Computed values

Eu2TeI2 (P-3m1) / r²SCAN+rVV10 / hole mass (in the ab plane): 4.0 m_e